With r2SCAN+rVV10, we obtain for a C atom (bonded to F and 2 C; one of 2 alike) of intact adsorbed hexafluorobutadiene on bare GaAs(110) surface (at a coverage of 0.74/nm²) an interatomic distance between bonded C and F atoms of 1.34 Å, a d_min(C–C) of 1.34 Å, a d_max(C–C) of 1.49 Å and a Δz above the uppermost heavy atom of the adsorbate-free surface of 2.4 Å.